DFT results

[DFT-LDA] Ti2CAs (P6_3/mmc, #194): mean atomic volume = 12.6 A^3/atom
[r2SCAN+rVV10] CaRhMnSi2 (I-4m2): magnetization M = 0.55 Bohr magnetons per atom